[PBE+D3(BJ)] Al4Sb3As (P-43m, cubic): formation energy = -0.16 eV per atom
[PET-OMAD-S (machine-learned potential)] Al3GaN2P2 (P3m1): formation energy = -0.56 eV per atom
[r2SCAN+D3(BJ)] PbCdTe2 (R3m, rhombohedral): formation energy = -0.28 eV per atom
[PBE] Ta3NbN4 (Cmm2): formation energy = -1.13 eV per atom